| Compound | System | Method | Remark | log10[uptake rate on Ru(0001) / uptake rate on Ta2O5] at 150 °C | log10[uptake rate on Ru(0001) / uptake rate on Ta2O5] at 250 °C |
|---|---|---|---|---|---|
| clean Ru(0001) surface versus an a-Ta2O5 surface with 4.7 OH groups per nm² | initial uptake of bis(ethylcyclopentadienyl)ruthenium after the inhibitor trimethoxy(propyl)silane (100 Pa; a full layer wherever it stays), partial pressure of the precursor: 10 Pa | transition-state theory on optB88-vdW//r2SCAN+rVV10 (no better than guessing on published processes) | r2SCAN+rVV10 missed its lab check on sticking probabilities; first steps on ideal surfaces, not a film's selectivity; one patch of a glass that a learned potential made; the slab has a lower form; this approach missed its lab check on selectivity; uptake on Ru(0001) is rough; uptake on Ta2O5 is rough | -2.1 | -2.8 |